Calculated properties

r2SCAN with half a core hole run on amorphous InGaZnO4 with a low mass density of 5.53 g cm⁻³, O atom (neighbours Ga at 1.86 Å (which has 4 O), Zn at 1.94 Å (4 O), Zn at 2.06 Å (4 O), Zn at 2.09 Å (5 O); 2.32 Å from the defect) at an O vacancy (charge +2; the missing O was bonded to 1 In and 3 Zn; nearest metals Zn at 2.1 Å, In at 2.2 Å, Zn at 2.7 Å, Zn at 2.8 Å and Ga at 3.3 Å) (remark: such values missed their lab check; a learned potential made the glass) finished: O K-edge XAS onset shift vs. the same atom in the defect-free structure = 0.35 eV, O K-edge XAS spectral centroid relative to that of the same atom in the absence of the defect = -0.09 eV